1. non-crystalline InGaZnO4, Ga atom (bonded to 5 O; 3.16 Å from the defect) at interstitial H (charge -1; as H on metal; nearest metals Ga at 1.9 Å, In at 1.9 Å, Ga at 3.2 Å, Ga at 3.2 Å and Ga at 3.4 Å): LAK on r²SCAN geometries (remark: such values missed their lab check; a learned potential made the glass; usually not the lowest form at this charge; includes a lasting rearrangement of the glass) ⁷¹Ga quadrupolar coupling constant C_Q -20.9 MHz